First-principles data

With CCSD(T)//ωB97X-D3(BJ), we obtain for the gas-phase dissociation Ga(GeH3)Cl2 → GaCl2 + GeH3 (remark: not checked against measurements) a bond cleavage energy at 0 K of 2.88 eV. Calculations on interstitial O in a stack of orthorhombic Hf0.5Zr0.5O2 between TiN(111) electrodes (2.6 angstrom beneath interface no. 1 within the electrode, 6.3×10¹³ per square centimetre) with HSE06 hybrid DFT (remark: one site in one model; only metastable here; the oxide holds a little charge at the Fermi level; run without spin; only its sign was checked against measurements) yield a ΔΦe, positive for increasing effective work function of -0.01 eV.